Hg2TeO3 (Pma2)
functional: r2SCAN and r2SCAN+rVV10
largest electrons' part of the Pockels coefficient: 2.05 pm/V

Ta2O5 (C2)
functional: r²SCAN
largest electrons' part of the Pockels coefficient: 1.03 pm/V